{"compound": "hydroxylated α-cristobalite SiO2(101) with 4.9 single silanols per nm²", "system": "reaction O-H* + SiMe3(OEt) → O-SiMe2(OEt)* + CH4 (first ligand exchange), periodic surface cell, 1.63 nm²", "method": "r2SCAN+rVV10", "Bader charge of the reacting O atom at the transition state [e]": -1.57, "Bader charge of the reacting H atom at the transition state [e]": 0.44, "Bader charge of the reacting Si atom at the transition state [e]": 3.05, "Bader charge of the reacting C atom at the transition state [e]": -0.64}